r2SCAN gives cation-deficient wurtzite Al0.67Sc0.33N with 2.08% of cation sites vacant to compensate Hf on 6.25% of cation sites (no applied stress, one SQS realization with cell contents Al28Sc16Hf3N48, uniformly poled (one domain)) (remark: the same calculation in r2SCAN+rVV10 missed its lab check) a piezoelectric charge coefficient (d33) of 25.0 pm/V, a piezoelectric charge coefficient (d31) of -8.8 pm/V, a piezoelectric charge coefficient (d15) of -1.9 pm/V and a clamped-film piezoelectric coefficient d33,f along c of 13.34 pm/V. LDA predicts that wurtzite GaN alloyed with Mg and W at 25% and 8.33% of the cation sites, respectively (no applied stress, one SQS realization with cell contents Ga32Mg12W4N48, uniformly poled (one domain)) (remark: the same calculation in r2SCAN+rVV10 missed its lab check; the gap is narrow, which makes responses unsure) has a piezoelectric charge coefficient (d33) of 5.8 pm/V, a piezoelectric charge coefficient (d31) of -2.5 pm/V, a piezoelectric charge coefficient (d15) of -4.1 pm/V and a clamped-film piezoelectric coefficient d33,f along c of 4.08 pm/V. HSE06 gives polar orthorhombic (Pca21) HfO2 with C on 6.25% of the cation sites (σ = 0, Hf30C2O64 SQS (one configuration), monodomain, direction 1 = longest axis, direction 3 = +P defined from the fluorite structure) (remark: not checked against measurements) a piezoelectric charge coefficient (d33) of -0.1 pm/V, a piezoelectric charge coefficient (d31) of -4.2 pm/V, a piezoelectric charge coefficient (d32) of -1.7 pm/V, a piezoelectric charge coefficient (d15) of -4.1 pm/V, a piezoelectric charge coefficient (d24) of 4.8 pm/V and a clamped-film piezoelectric coefficient d33,f along c of -1.74 pm/V. r²SCAN+rVV10 gives wurtzite AlN alloyed with Mg and Ge at 8.33% and 8.33% of the cation sites, respectively (no applied stress, one SQS realization with cell contents Al40Mg4Ge4N48, uniformly poled (one domain)) (remark: this method missed its lab check) a piezoelectric charge coefficient (d33) of 5.3 pm/V, a piezoelectric charge coefficient (d31) of -2.2 pm/V, a piezoelectric charge coefficient (d15) of -2.9 pm/V and a clamped-film piezoelectric coefficient d33,f along c of 4.06 pm/V.